Simulation summary

crystal; space group; system; observed; functional; remark; net magnetic moment [μB/atom]
spinel copper thiochromite; -; I41/amd before relaxation; saturation moment per atom 0.71 μB (spinel); LDA; -; 0.7
C6H18Cr2N12; R-3; -; -; rVV10; -; 0.2
Ni5LiP; P4/mmm; +4.5% [110] uniaxial strain; -; LDA; -; 0.0
MnCu4S5; I-4; (001) plane strained biaxially by -1%; -; HSE06; -; 0.1
BaMnCO3F2; P63/m; AFM, alternating (0001) planes; -; mTASK; -; 0.0
MnCo2InN; P4/mmm; -; -; r2SCAN; -; 1.0
Fe6AlSi; P-6m2; -; Fe3Al0.5Si0.5 (alloy, Fm-3m): saturation moment per atom 1.18 μB (spontaneous magnetisation at 300 K, vibrating sample magnetometer); MS2; -; 1.6
MnCoFe2Ni2; P2/m; at the lattice parameters of MnCoPt2Ni2; -; PBEsol+SOC; -; 1.9
CuOF; C2/m; -; -; PBEsol+SOC; doubtful: the run may have ended in a false, metastable or unconverged electronic or spin state; 0.0
Ba2LaCo3O7; P1; -; -; r2SCAN; -; 0.6
Ca4Mn3Zn; Pmm2; under an applied pressure of 4.5 GPa; -; LDA; -; 1.3
SrMnP; P4/nmm; under an applied pressure of 3 GPa; -; r2SCAN; -; 0.7